DFT results

Crystal; Symmetry; Case; Theory; Remark; Result; measured
tetragonal MnNi4RuPt2; I4/mmm, tetragonal; -; DFT-r2SCAN; -; formation energy from the elements -0.2 eV atom⁻¹; -
cubic Th3PaN; Pm-3m, cubic; -; DFT-r2SCAN; -; magnetic moment per atom 0.0 Bohr magnetons per atom; -
tetragonal BaCu2O2F2; I41, tetragonal; -; DFT-r2SCAN; -; "largest site-resolved magnetic moment 0.54 Bohr magnetons; μ0M 0.00 T; lowest energy among non-FM spin configurations, referenced to FM -77 meV per magnetic atom"; -
monoclinic NiCr2S4; P21/m, monoclinic; -; r²SCAN+rVV10; the magnetic order is undecided; magnetic moment per atom 0.0 Bohr magnetons per atom; -
orthorhombic LiMo2O5(AsO4); Pmmn, orthorhombic; -; r²SCANh; -; magnetic moment per atom 0.0 Bohr magnetons per atom; -
NbFe3Al6; Pmm2; temperature: 1200; PET-OMat; -; maximum minus minimum axial CTE (300–1200 K, uMLIP MD) 11.7 10⁻⁶/K; -
cubic Mg3B2N4; I213, cubic; -; DFT-r2SCAN; -; formation energy from the elements -1.0 eV atom⁻¹; -
rhombohedral Gd2LuPt2; R-3, rhombohedral; -; DFT-r2SCAN; -; "density 12.09 g/cc; energy above the lowest-energy combination of other phases -8 meV per atom; cohesive energy Ec 5.86 eV atom⁻¹; DOS at the Fermi level 0.75 per eV per atom"; -
CdClF; P31m; -; DFT-r2SCAN; -; calculated smallest direct gap 2.59 eV; -
tetragonal Mg5In; P4/mmm, tetragonal; -; DFT-r2SCAN; -; average volume per atom 22 Å^3/atom; -
tetragonal La2PdH2O2; I4/mmm, tetragonal; -; DFT-r2SCAN; -; "density 6.20 g/cc; energy above the lowest-energy combination of other phases 9 meV per atom; cohesive energy Ec 5.26 eV atom⁻¹"; -
Li2BeTeBr2; R3m; -; DFT-HSE06; -; calculated band gap 4.0 eV; -
tetragonal RbCuSe; P4/nmm, tetragonal; -; DFT-HSE06; -; calculated band gap 1.3 eV; -
Ba4Bi4Te4S7; C2/m; -; r²SCAN+rVV10; -; calculated band gap 0.0 eV; -
trigonal PtV2Br6; P-31m, trigonal; -; r²SCAN+U+rVV10; -; formation energy from the elements -0.8 eV atom⁻¹; -
monoclinic sodium hydrogen selenide; Cc, monoclinic; -; DD-r²SCANH with spin-orbit coupling; -; minimum direct energy gap less the fundamental gap with the dielectric-dependent hybrid DD-r²SCANH 0.00 eV; -
rhombohedral Ni10Si3O16; R-3m, rhombohedral; -; r²SCAN+U; the magnetic order is undecided; magnetic moment per atom 0.3 Bohr magnetons per atom; -
orthorhombic cobalt(II) chloride; Cmce, orthorhombic; -; DFT-PBE; -; "density 2.94 g/cc; energy above the lowest-energy combination of other phases -21 meV per atom; cohesive energy Ec 3.24 eV atom⁻¹"; CoCl2 (R-3m): density 3.37 g/cm³ (298 K), cohesive energy 3.47 eV per atom
CsNa2I3; Immm; -; r²SCAN+rVV10; -; formation energy from the elements -1.5 eV atom⁻¹; -
triclinic Na4MgO3; P-1, triclinic; -; DFT-r2SCAN; -; calculated band gap 2.4 eV; -
triclinic Li3Mn2Fe3O8; P1, triclinic; -; DFT-r2SCAN; -; "largest site-resolved magnetic moment 3.83 Bohr magnetons; μ0M 0.32 T; lowest energy among non-FM spin configurations, referenced to FM -353.2 meV per magnetic atom"; -
TaRuP; Pnma; -; DFT-r2SCAN; -; incompressibility 285 GPa; -
Ca3Mn2Ag2Bi4; C2; -; r²SCAN+rVV10; -; calculated band gap 0.2 eV; -
tetragonal lead chloride iodide; P4/nmm, tetragonal; -; r²SCAN+rVV10; -; formation energy from the elements -1.1 eV atom⁻¹; -
monoclinic MgFeO2; C2/c, monoclinic; -; r²SCAN+U; -; "current spin polarization along the optimal direction 0.0 %; maximal altermagnetic spin-splitting energy 0.00 eV; mean altermagnetic spin-splitting energy ⟨ΔE⟩ 0.000 eV; energy by which the lowest altermagnetic ordering is favored over its best non-AM competitor -5.4 meV per magnetic atom"; -
tetragonal NaTlGa2S4; P4/mcc, tetragonal; -; DFT-HSE06; -; calculated smallest direct gap 2.86 eV; -
ZnHfTeO6; P42nm; -; r²SCANh; -; magnetic moment per atom 0.0 Bohr magnetons per atom; -
BaLa2MnS5; I4/mcm; -; DFT-r2SCAN; -; calculated band gap 1.6 eV; -
2M-tungsten disulfide; -; -; r²SCAN+rVV10; -; "density 7.49 g/cc; energy above the lowest-energy combination of other phases 176 meV per atom; cohesive energy Ec 5.59 eV atom⁻¹; DOS at the Fermi level 0.32 per eV per atom"; "WS2 (P63/mmc): cohesive energy 5.78 eV per atom; WS2 (tungstenite, hexagonal, P63/mmc): density 7.5 g/cm³ (283 K)"
tetragonal Li2SrCaN2; P-4m2, tetragonal; -; DFT-r2SCAN; -; magnetic moment per atom 0.0 Bohr magnetons per atom; -
tetragonal LaIr4B4; P42/n, tetragonal; NSP calculation; DFT-PBE; -; "density 13.25 g/cc; cohesive energy Ec 7.08 eV atom⁻¹; DOS at the Fermi level 0.27 per eV per atom"; -
cubic LaCu3O4; Pm-3n, cubic; -; DFT-r2SCAN; -; "largest site-resolved magnetic moment 0.33 Bohr magnetons; μ0M 0.00 T; magnitude of the spin polarisation of the Fermi-level density of states 0.0 %; lowest energy among non-FM spin configurations, referenced to FM -10 meV per magnetic atom"; -